The recoil ejection of SiF(OH) from the surface of bare α-quartz SiO2(0001) surface, its dangling bonds closed by Si–O–Si bridges, with HF added (3.5 per nm²) (kick along the outward normal to the group SiF(OH) as a whole, which has 2 Si-O bonds to the surface and whose Si lies 2.08 Å below the highest atom, 1.44 nm² cell at 0 K, one trajectory after a recoil of 19.79 eV, the departing fragment being the kicked atoms with any ligands that hung on them, less any that have broken away) was studied in r2SCAN molecular dynamics, where its rise of the departing fragment (at 7.01 fs) equals 0.53 Å, its rise of the departing fragment (at 14.2 fs) equals 1.01 Å, its rise of the departing fragment (at 23.18 fs) equals 1.50 Å, its rise of the departing fragment (at 35.92 fs) equals 2.02 Å, its rise of the departing fragment (at 66.17 fs) equals 2.51 Å and its rise of the departing fragment (at 119.6 fs) equals 3.01 Å.